Calculated properties

PET-OMat-S (machine-learned potential) predicts that MgCoF4 (Cmmm, orthorhombic) has a compression modulus of 96 GPa.